compound, functional, result
In0.4375Ga0.5625As0.375Sb0.625/In0.25Al0.75As on In0.625Al0.375As(001), HSE06+SOC, CBM of the second layer relative to the first layer 0.444 eV; VBM of the first layer relative to the second layer 0.912 eV; calculated bandgap of the first layer 0.328 eV; calculated bandgap of the second layer 1.68 eV
"junction between InₓGa₁₋ₓAs (x = 0.5) and AlₓGa₁₋ₓAs (x = 0.5), (001) orientation, at the in-plane lattice constant of In₀.₂₅Al₀.₇₅As", HSE06+SOC, CBM of the second layer relative to the first layer 0.711 eV; VBM of the first layer relative to the second layer 0.292 eV; calculated bandgap of the first layer 0.727 eV; calculated bandgap of the second layer 1.73 eV
"junction between In₀.₀₆₂₅Al₀.₄₃₇₅Ga₀.₅N and AlN, (0001) orientation, at the in-plane lattice constant of AlN", HSE06+SOC, CBM of the second layer relative to the first layer 1.13 eV; calculated bandgap of the first layer 3.94 eV; calculated bandgap of the second layer 5.64 eV
"junction between Ge and Si₁₋ₓGeₓ (x = 0.3125), (110) orientation, at the in-plane lattice constant of Si₀.₁₈₇₅Ge₀.₈₁₂₅", HSE06+SOC, CBM of the second layer relative to the first layer -0.252 eV; VBM of the first layer relative to the second layer 0.500 eV; calculated bandgap of the first layer 0.662 eV; calculated bandgap of the second layer 0.910 eV
"junction between Ge₁₋ₓSnₓ (x = 0.125) and Si, (110) orientation, at the in-plane lattice constant of Si₀.₀₃Ge₀.₉₇", HSE06+SOC, CBM of the second layer relative to the first layer -0.246 eV; VBM of the first layer relative to the second layer 0.848 eV; calculated bandgap of the first layer 0.253 eV; calculated bandgap of the second layer 0.855 eV
"junction between β-(AlₓGa₁₋ₓ)₂O₃ (x = 0.125) and β-AlInₓGa₁₋ₓO₃ (x = 0.5), (001) orientation, at the in-plane lattice constant of β-Al₀.₂₅Ga₁.₇₅O₃", a dielectric-dependent hybrid+SOC, CBM of the second layer relative to the first layer -0.0559 eV; calculated bandgap of the first layer 5.30 eV; calculated bandgap of the second layer 5.15 eV
"junction between Si₁₋ₓGeₓ (x = 0.1875) and Si₁₋ₓGeₓ (x = 0.75), (001) orientation, at the in-plane lattice constant of Si₀.₇₅Ge₀.₂₅", HSE06+SOC, CBM of the second layer relative to the first layer 0.283 eV; VBM of the first layer relative to the second layer -0.563 eV; calculated bandgap of the first layer 1.01 eV; calculated bandgap of the second layer 0.728 eV
Al0.0625Ga0.9375As0.5625Sb0.4375/In0.5Al0.0625Ga0.4375As on In0.375Al0.625As(110), HSE06+SOC, CBM of the second layer relative to the first layer -0.396 eV; VBM of the first layer relative to the second layer 0.350 eV; calculated bandgap of the first layer 0.852 eV; calculated bandgap of the second layer 0.806 eV
"junction between InₓGa₁₋ₓAs (x = 0.5625) and In₀.₅Al₀.₅As₀.₀₆₂₅P₀.₉₃₇₅, (001) orientation, at the in-plane lattice constant of InP", HSE06+SOC, CBM of the second layer relative to the first layer 0.654 eV; VBM of the first layer relative to the second layer 0.541 eV; calculated bandgap of the first layer 0.601 eV; calculated bandgap of the second layer 1.80 eV
"junction between InₓGa₁₋ₓAs (x = 0.6875) and AlSb, (001) orientation, at the in-plane lattice constant of In₀.₇₅Al₀.₂₅As", HSE06+SOC, CBM of the second layer relative to the first layer 1.17 eV; VBM of the first layer relative to the second layer -0.326 eV; calculated bandgap of the first layer 0.405 eV; calculated bandgap of the second layer 1.24 eV
"junction between InₓGa₁₋ₓAs (x = 0.125) and InₓAl₁₋ₓP (x = 0.5), (001) orientation, at the in-plane lattice constant of In₀.₁₂₅Ga₀.₈₇₅As", HSE06+SOC, CBM of the second layer relative to the first layer 0.332 eV; VBM of the first layer relative to the second layer 0.755 eV; calculated bandgap of the first layer 1.05 eV; calculated bandgap of the second layer 2.14 eV
"junction between In₀.₇₅Al₀.₁₈₇₅Ga₀.₀₆₂₅As and AlSb, (001) orientation, at the in-plane lattice constant of In₀.₈₇₅Al₀.₁₂₅As", HSE06+SOC, CBM of the second layer relative to the first layer 1.05 eV; VBM of the first layer relative to the second layer -0.371 eV; calculated bandgap of the first layer 0.651 eV; calculated bandgap of the second layer 1.33 eV